Simulation summary

1. titanium nickel carbide (Ti4NiC2) in Cmcm, No. 63, Fe_Ni center, 1 in 6: HISS average DOS within approximately ±0.4 eV of the Fermi level 0.321 states/eV per atom
2. SiGeBi2Te6 in P31m: PBEsol+D3 mean atomic volume 31.2 A^3/atom
3. BaSrGe2N4 in I-4: MACE-MPA-0 (machine-learned potential) isotropic shear modulus μ (Hill approximation) 43.97 GPa, Hill-averaged Young's modulus 116.3 GPa, elastic stiffness coefficient c11 223.9 GPa, elastic stiffness coefficient c12 75.09 GPa, elastic stiffness coefficient c13 88.65 GPa, elastic stiffness coefficient c33 104.9 GPa
4. LuY3S3O4 in Amm2, No. 38: DFT-PBEsol mean atomic volume 16.2 A^3/atom
5. intermetallic Ti6TaMoCu4 in I4/mmm, No. 139: vdW-DF3-opt2 (remark: doubtful: the cell and its end members may not have kept one structure) enthalpy of mixing ΔH_mix from the P4/mmm end members Ti3MoCu2 and Ti3TaCu2 22.11 meV per atom
6. intermetallic TaNb2W2Mo in Amm2, No. 38, (010) slab, 6.8 Å film: DFT-PBEsol work function Φ 4.79 eV
7. intermetallic Cu4Au4In in Cm, No. 8: DFT-PBEsol mass per unit volume 14.21 g/cm^3, average nearest-neighbor distance ⟨d_NN⟩ 2.627 Å, a 9.564 Å, unit-cell edge length b 8.519 Å, unit-cell edge length c 3.569 Å, angle β between the conventional lattice vectors a and c 111.6 deg
8. intermetallic MoRu2Ni2 in I4mm, No. 107, (110) slab, 5.5 Å film: DFT-PBEsol surface energy 2.89 J m⁻²